Simulation summary

compound & symmetry & case & functional & computed E_gap [eV] \\
\hline
Tl4Zn3F10 & I4/mmm & - & HSE06 hybrid DFT & 4.78 \\
Na2O2·8H2O & C2/c & - & GW (G0W0@r2SCAN) & 7.40 \\
Ac & P63/mmc & no spin & r2SCAN meta-GGA & 0.00 \\
CdAl4Sb4S & I-4 & - & HSE06 hybrid DFT & 1.67 \\